Computed values

Within MACE-MPA-0+D3(BJ) (machine-learned potential), Al6NP3As2 [Pm] is found to have an atomic volume of 18.9 Å3/atom.